Compound  Space group  System  Theory  Remark  Substitution energy E_sub [eV]
ordered W0.5Mo0.5Se1.5Te0.5  No. 164  bismuth-for-tellurium substitution, 1 out of 8  TM  doubtful: it includes the strain energy of another functional's geometry  1.53
Ga7N3P4  No. 8  lead-for-gallium substitution (site 4 of 7), 1 out of 21  DFT (PBEsol)  -  2.93
bcc Na  -  substitutional titanium, 1 out of 32  DFT-LDA  doubtful: it includes the strain energy of another functional's geometry  3.10
BiPd6La  No. 123  tin-for-bismuth substitution, 1 out of 4  optB88-vdW  doubtful: it includes the strain energy of another functional's geometry  -1.06
ordered Mg0.5Hg0.5S  No. 8  gold-for-magnesium substitution (site 2 of 2), 1 out of 8  r2SCAN meta-GGA  -  4.27
Pd3S4  Fd-3m  Cl substituting for S, 1 in 32  PET-MAD-S 1.6 (machine-learned potential)  -  0.00
IrCa4O6  No. 167  aluminum-for-iridium substitution, 1 out of 4  PET-OMat-S (machine-learned potential)  -  -5.28
UAu2Al2  Cmme  Lu substituting for U, 1 in 6  SOGGA11  not the ground state  -3.38
Cr3Si  Pm-3n  Pd substituting for Cr, 1 in 24  HSE06 hybrid DFT  -  0.73
Ag2Au2Sr  No. 139  lead-for-silver substitution, 1 out of 10  rev-vdW-DF2  doubtful: it includes the strain energy of another functional's geometry  0.21
La3B2N4  No. 71  oxygen-for-nitrogen substitution, 1 out of 16  DFT (PBEsol)  -  -2.83
α′-AlH3  -  zinc-for-aluminum substitution (site 1 of 2), 1 out of 18  HSE06 hybrid DFT  doubtful: it includes the strain energy of another functional's geometry  3.33